compound & space group & system & theory & average volume per atom [Å^3/atom] \\
\hline
orthorhombic TaAs2SbO10 & Fmm2 & at 8 gigapascals & MACE-MPA-0 (machine-learned potential) & 11.4 \\
trigonal BaTiAs2O8 & P-3 & - & MACE-MPA-0 (machine-learned potential) & 15.3 \\
HfSnO4 & Pmn21 & +2% uniaxial strain along [001] & DFT-r2SCAN & 12.3 \\
Sr2ZnPBi & P21/m & - & HISS & 31.2 \\